Simulation summary

| Formula | Symmetry | System | Functional | Remark | Calculated surface band gap [eV] |
|---|---|---|---|---|---|
| Cs3CoBr5 | I4/mcm | (101) surface, ending in half a plane of Br over Br and Cs | r2SCAN+U+rVV10 | - | 2.15 |
| CoBiSeO6 | P-31c | (10-10)-oriented surface, Co (out of CoSe) termination above a half layer of O, a half layer of O, Se (out of CoSe) and Bi2O4 | r2SCAN+U | - | 1.83 |
| PrSc3(BO3)4 (praseodymium scandium borate) | C2/c | (10-2)-oriented surface, a half layer of B4O12 termination above PrSc3 | r2SCAN | 4f levels left out | 3.68 |
| Al2Fe3Si3 | P-1 | (010)-oriented surface, Si termination above Al | r2SCAN | - | 0.00 |
| Bi3TeO9B | P6_3 | (10-10)-oriented surface, 2 O termination above O | r2SCAN | - | 3.33 |
| GaSbS3 | Pnma | (111)-oriented surface, S termination above Sb, S and S | r2SCAN+rVV10 | - | 1.36 |
| β-quartz-type aluminum phosphate | - | (10-12)-oriented surface, O termination above O | r2SCAN | - | 3.46 |
| Ta7Cu3O19 | P6_3/m | (0001)-oriented surface, a half layer of O termination above O | r2SCAN | - | 1.40 |